We ran r²SCAN on an In atom (bonded to 6 O; 3.19 Å from the defect) at interstitial H (charge +1; as a hydroxyl; nearest metals In at 2.4 Å, In at 2.6 Å, Ga at 2.9 Å, In at 3.0 Å and Ga at 3.1 Å) in amorphous InGaZnO4 (remark: not checked against measurements; a learned potential made the glass; without the cell's charged background, about 0.2 eV higher per unit of positive charge; with the core hole its sign may differ) and found that its initial-state chemical shift of the In 1s binding energy from its mean in the defect-free film is -0.04 eV and its defect-induced initial-state shift in the In 1s binding energy of the same atom is 0.22 eV.